Computed values

At the r²SCAN level, BaAl(BO3)F2 in P63/m shows a gap slope with pressure of 111 meV/GPa, a calculated gap slope with log volume of -8.28 eV, a calculated least direct gap slope with log volume of -8.08 eV and a hydrostatic bulk modulus of 74.6 GPa.